First-principles data

Q: What does r²SCAN give for Ga2InCdZn2 in P4mm, No. 99 (remark: doubtful)?
A: The energy of mixing from ZnInGa and ZnCdGa in the P4/nmm structure is 4.260 meV/atom.